DFT results

Task: estimate the GGA-PBEsol result for CsK4H5 [C2/m] (-1.5% biaxial strain in the (001) plane, other dimensions held).
Answer: total (electronic + ionic) dielectric constant 8.9

Q: What does GGA-PBEsol give for PtSrO₃ [P6₃22]?
A: The total (electronic + ionic) dielectric constant is 9.5.

Task: estimate the GGA-PBEsol result for Lu2CN2O2 [P63/mmc].
Answer: total (electronic + ionic) dielectric constant 11.7

Task: estimate the GGA-PBEsol result for BiLaBa₂O₆ [R3̄].
Answer: total (electronic + ionic) dielectric constant 29.4

Q: What does r²SCAN give for SnLi₂Na₂O₄ [C2/m] (under uniaxial strain of +1.5% in the [100] direction)?
A: The total (electronic + ionic) dielectric constant is 7.2.

Task: estimate the r²SCAN result for NaLiCdO2 [P3m1] (-1.5% biaxial strain in the (11-20) plane).
Answer: total (electronic + ionic) dielectric constant 9.6

Q: What does GGA-PBEsol give for In₂Zn₂MgO₆ [R3m] ((112̄0) biaxial strain, ε = +2%) (remark: doubtful)?
A: The total (electronic + ionic) dielectric constant is 14.0.

Task: estimate the GGA-PBEsol result for Rb2HOBr [P21/m] (+1% uniaxial strain along [001]).
Answer: total (electronic + ionic) dielectric constant 6.7

Q: What does r²SCAN give for NaLi2BiBr6 [R-3]?
A: The total (electronic + ionic) dielectric constant is 11.2.

Q: What does GGA-PBEsol give for cadmium dolomite (MgCdC₂O₆)?
A: The total (electronic + ionic) dielectric constant is 8.2.

Task: estimate the GGA-PBEsol result for Hf₃SrBaO₈ [Cm].
Answer: total (electronic + ionic) dielectric constant 15.8

Q: What does GGA-PBEsol give for CaMgTe2 [R-3m]?
A: The total (electronic + ionic) dielectric constant is 15.9.

Measurements on unstrained MgTe (β, wurtzite, P63mc) find a static permittivity of 6.1.
Task: estimate the r²SCAN result for MgTe [F-43m] (+6.75% shear strain between [001] and [110]).
Answer: total (electronic + ionic) dielectric constant 7.3

Q: What does r²SCAN give for ZnAu2GeS2Se2 [C2] (remark: doubtful)?
A: The total (electronic + ionic) dielectric constant is 8.3.

Q: What does r2SCAN+D3(BJ) give for K₄H₃F [I4/mmm]?
A: The total (electronic + ionic) dielectric constant is 6.5.

Q: What does GGA-PBEsol give for Bi₂BeCs₄ [R3̄m] (remark: doubtful)?
A: The total (electronic + ionic) dielectric constant is 8.9.